monoclinic HfO2, tantalum interstitial (Ta_{i}), charge -1
functional: DFT-r2SCAN
Bader charge on a single Hf atom at 2.8 Å from the defect centre, the higher of 2 distinct values there: 2.49 e
net Bader charge of one hafnium atom located 3.0 Å from the center of the defect, for the lower-valued of 2 kinds of site there: 2.48 e
Bader charge on a single Hf atom at 3.0 Å from the defect centre, the higher of 2 distinct values there: 2.55 e
Bader charge of one O atom 3.1 Å from the defect center: -1.36 e
Bader charge of one Hf atom 3.3 Å from the defect center: 2.64 e
Bader charge of one O atom 3.4 Å from the defect center: -1.36 e